Calculated properties

Compound  Symmetry  Case  Method  Remark  Result
YWN3  P21/m  -  PET-OMAD-S (machine-learned potential)  -  bulk modulus B 86 GPa
MgZn3Se2Te2  P3m1  at p = 4 GPa  PET-OMat-S+D3(BJ) (machine-learned potential)  without LO-TO splitting  top zone-centre optical mode 352 cm^-1
MgLa2Ag  Fm-3m  -  DFT (PBEsol)  -  density of states within about 0.2 eV of the Fermi energy 1.287 states/eV per atom; avg. Fermi velocity vF 2.960 10⁵ m/s; directionally averaged bare plasma frequency 4.151 eV; ⟨ρλ⟩ (orientational average) 12.52 10⁻¹⁶ Ω m²
MnZn3Se4  P-43m  -  hybrid DFT (HSE06)  -  ΔEf -0.79 eV atom⁻¹
ZnInAlS4  I-4  -  PET-OMAD-S (machine-learned potential)  -  arithmetic mean of the Voigt and Reuss shear moduli 25.06 GPa; E_VRH 62.67 GPa; elastic stiffness constant C11 61.24 GPa; elastic stiffness constant C12 36.64 GPa; elastic stiffness constant C13 29.39 GPa; elastic stiffness constant C33 63.41 GPa
Ba2CuZnSn2  P-6m2  -  DFT (r2SCAN)  -  average volume per atom 31.0 Å3/atom
Hf2BSe  R3m  in the Hf2CSe lattice  hybrid DFT (HSE06)  -  calculated VBM–CBM gap 0.00 eV
SrInAlTe4  P4/nbm  -  DFT (PBEsol)  -  reciprocal of the direction-averaged inverse hole effective mass 0.545 m_0; arithmetic mean of the Voigt and Reuss shear moduli 14.79 GPa; E_VRH 37.12 GPa; elastic stiffness constant C11 39.61 GPa; elastic stiffness constant C12 17.23 GPa; elastic stiffness constant C13 13.51 GPa